{"compound": "Al2O3 (0001) (R-3c)/Cr2O3 (0001) (R-3c)", "method": "r2SCAN+rVV10", "work of separation W_sep [J/m²]": 3.68, "shortest distance across the interface [Å]": 1.98, "interface dipole (ID) [eV]": 0.451}
{"compound": "Li (110) (Im-3m)/LaSb (100) (Fm-3m), coincidence cell 2", "method": "r2SCAN+rVV10", "work of separation W_sep [J/m²]": 1.08, "shortest distance across the interface [Å]": 2.67, "contact potential across the interface [eV]": -0.632}